compound & case & theory & remark & indium-115 quadrupolar coupling C_Q [MHz] \\
\hline
amorphous phase of InGaZnO4 (3 K/ps quench) & In atom (bonded to 5 O at 2.10 to 2.20 Å), undefected host, quenched structure no. 5 & LAK on r2SCAN geometries & such values missed their lab check, which had only other elements; a learned potential made the glass & -129 \\